DFT results

Task: estimate the PBE+D3(BJ) result for a freestanding sheet of titanium disulfide.
Answer: lattice parameter a 3.369 angstrom, mean nearest-neighbor separation 2.417 angstrom and separation of the outermost nuclei along the surface normal 2.869 angstrom

Task: estimate the DFT-r2SCAN result for AlAs4Ga2In in #6.
Answer: average electron effective mass 0.06 m₀

Q: What does r²SCAN+D3(BJ) give for a freestanding sheet of indium monotelluride?
A: The E_form is -0.39 eV per atom.

Task: estimate the r²SCAN+rVV10 result for NbWMo2C2Si2 in P3m1 (1 + 1 superlattice) (remark: doubtful: it includes the strain energy of another functional's geometry).
Answer: E_form -0.13 eV per atom

Q: What does PBE+D3(BJ) give for a freestanding sheet of tungsten disulfide (two layers, parallel, S over W)?
A: The interlayer binding energy of the bilayer is 0.527 J/m^2.

Q: What does DFT-PBE give for Co4Mn2TiSb in P4/nmm (2 + 2 superlattice)?
A: The magnetic moment per atom is 1.37 μ_B/atom.

Q: What does DFT-PBEsol give for Cd2SeTe in #115?
A: The average electron effective mass is 0.05 m₀.

Q: What does PBEsol+D3(BJ) give for a freestanding sheet of Al2CuS4 (two layers, parallel, S over Cu)?
A: The electronic DOS in a window of about ±0.2 eV centered on the Fermi energy is 0.315 states/eV per atom and the interlayer binding energy of the bilayer is 0.995 J/m^2.

Task: estimate the DFT-r2SCAN result for BCo2FeSn in #123.
Answer: electronic DOS in a window of about ±0.4 eV centered on the Fermi energy 0.626 states/eV per atom, spin polarization near E_F -47.25 % and maximum site-projected spin moment 2.253 μ_B

Q: What does DFT-PBEsol give for Sr2Ca2As2O in I4/mmm (1 + 1 superlattice)?
A: The E_form is -1.59 eV per atom.

Task: estimate the MACE-MPA-0 (machine-learned potential) result for AsIn4N2Sb in #25 (2 + 2 superlattice).
Answer: average volume per atom 23.0 Å^3/atom

In experiments on Br2CsISn (phase not stated), the optical gap is 1.65 eV (Tauc plot).
Task: estimate the PBE0@PBE result for Br2CsISn perovskite in #123.
Answer: calculated VBM–CBM gap 1.55 eV